{"compound": "zinc-blende GaP", "space_group": "F-43m", "system": "Mn on Ga's site, charge 0, spin 2, about C3v symmetry, nucleus: Ga with 4 P at 2.33 to 2.36 Å, 3.9 Å from the atom with the most spin, mean of 6 alike", "method": "r2SCAN on HSE06 geometries", "atomic spin population (Voronoi partitioning) [electrons]": 0.015}
{"compound": "ZrSiO4", "space_group": "I41/amd", "system": "F on O's site next to Y on Zr's site, charge +1, spin 1/2, about C1 symmetry, nucleus: F with 1 Si at 1.66 Å, 1 Y at 2.34 Å and 1 Zr at 2.57 Å, part of the defect, 3.02 Å from the atom with the most spin", "method": "r2SCAN on HSE06 geometries", "atomic spin population (Voronoi partitioning) [electrons]": 0.001}
{"compound": "monoclinic HfO2", "space_group": "P21/c", "system": "Ti on Hf's site next to interstitial O, charge -1, spin 1/2, about C1 symmetry, nucleus: Hf with 7 O at 2.05 to 2.25 Å, 3.16 Å from the atom with the most spin", "method": "HSE06", "remark": "this charge is never the stable one", "atomic spin population (Voronoi partitioning) [electrons]": -0.006, "d-projected spin magnetization within the atom's PAW sphere [electrons]": -0.006}
{"compound": "InP", "system": "vacancy-nitrogen pair (v(P)–N(P)), charge 0, spin 1/2, about C1 symmetry, nucleus: P with 4 In at 2.54 to 2.64 Å, 2.64 Å from the atom with the most spin, mean of 2 alike", "method": "r2SCAN on HSE06 geometries", "remark": "this charge is never the stable one", "atomic spin population (Voronoi partitioning) [electrons]": 0.069}
{"compound": "3C-SiC", "space_group": "F-43m", "system": "vacancy-boron pair (v(Si)–B(Si)), 3C polytype, charge -1, spin 1, about Cs symmetry, nucleus: Si with 4 C at 1.84 to 1.90 Å, 1.84 Å from the atom with the most spin", "method": "DD-PBE0 on HSE06 geometries", "remark": "the ground state is unsure; may be spin-contaminated", "atomic spin population (Voronoi partitioning) [electrons]": 0.009}
{"compound": "monoclinic ZrO₂", "system": "zirconium-site platinum (Pt(Zr)), charge +1, spin 1/2, about C1 symmetry, nucleus: Zr with 7 O at 2.04 to 2.34 Å, 2.34 Å from the atom with the most spin", "method": "r2SCAN on HSE06 geometries", "atomic spin population (Voronoi partitioning) [electrons]": -0.006}
{"compound": "Si", "system": "nitrogen-bismuth pair (Nᵢ–Bi(Si)), charge +1, spin 1/2, about Cs symmetry, nucleus: Si with 1 N at 1.76 Å and 3 Si at 2.33 to 2.41 Å, 3.08 Å from the atom with the most spin", "method": "HSE06", "remark": "sensitive to the k-mesh", "atomic spin population (Voronoi partitioning) [electrons]": 0.023, "Ns↑ − Ns↓ in the atom's PAW sphere [electrons]": 0.006, "net p-electron spin within the atom's projector augmented-wave sphere [electrons]": 0.010, "d-projected spin magnetization within the atom's PAW sphere [electrons]": 0.001}
{"compound": "C", "space_group": "Fd-3m", "system": "As on C's site next to interstitial C, charge 0, spin 1/2, about Cs symmetry, nucleus: C with 4 C at 1.50 to 1.56 Å, 2.17 Å from the atom with the most spin, mean of 2 alike", "method": "r2SCAN on HSE06 geometries", "remark": "its atoms moved far from the named sites", "atomic spin population (Voronoi partitioning) [electrons]": 0.034}